First-principles data

Q: What does r²SCAN on r²SCAN+rVV10 geometries give for one H2O molecule in non-crystalline GeO2 (single-cell bottleneck, center-to-nearest-atom distance 2.43 Å in the pristine glass, closest approach 1.84 Å between H and O) (remark: not checked against measurements; a learned potential made the glass; the gas only turns or shifts at the saddle; a lower path may be missing)?
A: The permeation barrier (highest point on the lowest-barrier path through the glass, relative to the free gas) is 0.21 eV and the diffusion barrier (highest point on the lowest-barrier path through the glass, relative to the lowest-energy site) is 0.76 eV.

Task: estimate the PBEsol on HSE06 geometries result for a vacancy on the N sublattice paired with a Ca dopant on an Al site in wurtzite AlN (space group P6_3mc) (charge -1, spin 1/2, about C1 symmetry, nucleus: Al with 4 N at 1.89 to 1.91 Å, 3.02 Å from the atom with the most spin).
Answer: ²⁷Al quadrupolar coupling constant 1.76 MHz and Voronoi spin population of the atom 0.008 electrons